{"compound": "GeSi₂O₆", "space_group": "C2/c", "system": "neutral germanium vacancy, Ge-rich limit", "method": "DFT-r2SCAN", "E_form [eV]": 9.9}
{"compound": "cadmium zinc sulfide CdZn₂S₃", "space_group": "Cc", "system": "neutral zinc vacancy, Zn-rich limit", "method": "DFT-r2SCAN", "E_form [eV]": 4.5}
{"compound": "pyrochlore Ir₂Ca₂O₇", "system": "neutral oxygen vacancy, O-rich limit", "method": "DFT-r2SCAN", "E_form [eV]": 1.1}
{"compound": "Ag3PS4", "space_group": "Pmn21", "system": "neutral Ag vacancy, Ag-rich", "method": "DFT-r2SCAN", "E_form [eV]": 0.6}
{"compound": "silver indium tungsten oxide AgInW₂O₈", "space_group": "P2/c", "system": "neutral oxygen vacancy, O-rich limit", "method": "DFT-r2SCAN", "E_form [eV]": 4.3}
{"compound": "K3BaNb4O12", "space_group": "Im-3m", "system": "neutral O vacancy, O-rich", "method": "DFT-r2SCAN", "E_form [eV]": 6.0}
{"compound": "hafnium titanium oxide Hf₂TiO₆", "space_group": "P4₂/mnm", "system": "neutral oxygen vacancy, O-rich limit", "method": "DFT-r2SCAN", "E_form [eV]": 6.6}
{"compound": "Sc-Pd-Bi compound ScPd₆Bi", "space_group": "Fm3̄m", "system": "neutral palladium vacancy, Pd-rich limit", "method": "DFT-r2SCAN", "E_form [eV]": 1.3}
{"compound": "BaKAsO₄", "space_group": "Pnma", "system": "neutral oxygen vacancy, O-rich limit", "method": "DFT-r2SCAN", "E_form [eV]": 3.0}
{"compound": "ferroelectric LiNbO3", "space_group": "R3c", "system": "neutral O vacancy, O-rich", "method": "DFT-r2SCAN", "E_form [eV]": 6.3}
{"compound": "HfTa3N6", "space_group": "P21/m", "system": "neutral N vacancy, N-rich", "method": "DFT-r2SCAN", "E_form [eV]": 2.8}
{"compound": "ordered Hf₀.₈Ti₀.₂C", "space_group": "I4/m", "system": "neutral carbon vacancy, C-rich limit", "method": "DFT-r2SCAN", "E_form [eV]": 0.8}
{"compound": "MnAsS3", "space_group": "C2/m", "system": "neutral Mn vacancy, Mn-rich", "method": "r2SCAN+rVV10", "E_form [eV]": 3.5}
{"compound": "BaBS3", "space_group": "P21/c", "system": "neutral B vacancy, B-rich", "method": "DFT-r2SCAN", "E_form [eV]": 2.7}
{"compound": "zinc aluminum telluride Zn₃Al₂Te₆", "space_group": "C2", "system": "neutral aluminum vacancy, Al-rich limit", "method": "r2SCAN+rVV10", "E_form [eV]": 3.4}
{"compound": "Ag₂SbSe₃", "space_group": "Pnma", "system": "neutral silver vacancy, Ag-rich limit", "method": "r2SCAN+rVV10", "E_form [eV]": 0.5}
{"compound": "chromium niobium oxide CrNbO₄", "space_group": "Pbcn", "system": "neutral oxygen vacancy, O-rich limit", "method": "DFT-r2SCAN", "E_form [eV]": 5.4}
{"compound": "GaCd₃SbTe₃", "space_group": "R3m", "system": "neutral tellurium vacancy, Te-rich limit", "method": "r2SCAN+rVV10", "E_form [eV]": 2.6}
{"compound": "Ni₆GeO₈", "space_group": "Fm3̄m", "system": "neutral oxygen vacancy, O-rich limit", "method": "r2SCAN+U", "E_form [eV]": 4.7}
{"compound": "ordered Mg₀.₇₅Cd₀.₂₅S", "space_group": "P4̄3m", "system": "neutral sulfur vacancy, S-rich limit", "method": "DFT-r2SCAN", "E_form [eV]": 4.0}
{"compound": "praseodymium iridium silicide PrIr₂Si", "space_group": "I4₁/amd", "system": "neutral praseodymium vacancy, Pr-rich limit", "method": "DFT-r2SCAN", "E_form [eV]": 5.2}
{"compound": "GaSiSe", "space_group": "R3̄m", "system": "neutral selenium vacancy, Se-rich limit", "method": "r2SCAN+rVV10", "E_form [eV]": 3.4}
{"compound": "PbAg₂P₂O₇", "space_group": "P1̄", "system": "neutral oxygen vacancy, O-rich limit", "method": "DFT-HSE06", "E_form [eV]": 3.5}
{"compound": "ErNaGeO₄", "space_group": "Pnma", "system": "neutral oxygen vacancy, O-rich limit", "method": "DFT-HSE06", "E_form [eV]": 4.0}
{"compound": "Mg2InAsN4", "space_group": "Pmn21", "system": "neutral N vacancy, N-rich", "method": "DFT-r2SCAN", "E_form [eV]": 2.4}
{"compound": "Ho-Tl-Ga compound Ho₆TlGa₂", "space_group": "Immm", "system": "neutral thallium vacancy, Tl-rich limit", "method": "DFT-r2SCAN", "E_form [eV]": 2.1}
{"compound": "ruthenium iridium oxide RuIr₃O₈", "space_group": "Immm", "system": "neutral oxygen vacancy, O-rich limit", "method": "DFT-r2SCAN", "E_form [eV]": 3.7}
{"compound": "ordered Ga₀.₅Al₀.₅Sb", "space_group": "R3m", "system": "neutral gallium vacancy, Ga-rich limit", "method": "DFT-PBEsol", "E_form [eV]": 2.1}
{"compound": "Sr5Ag2", "space_group": "C2/c", "system": "neutral Sr vacancy, Sr-rich", "method": "DFT-r2SCAN", "E_form [eV]": 1.2}
{"compound": "TlI-type SnS", "system": "neutral sulfur vacancy, S-rich limit", "method": "r2SCAN+rVV10", "E_form [eV]": 2.3}
{"compound": "barium lanthanum oxide Ba₂La₂O₅", "space_group": "Pnma", "system": "neutral barium vacancy, Ba-rich limit", "method": "DFT-r2SCAN", "E_form [eV]": 6.9}
{"compound": "ordered Cu₂Se₂.₅S₀.₅", "space_group": "Pmmn", "system": "neutral copper vacancy, Cu-rich limit", "method": "DFT-r2SCAN", "E_form [eV]": 0.9}